{"compound": "CdAs2", "space_group": "#98", "system": "under biaxial strain of +2% in the (001) plane", "method": "CHGNet 0.3.0 (machine-learned potential)", "remark": "without LO-TO splitting", "highest Γ-point phonon frequency [cm^-1]": 193}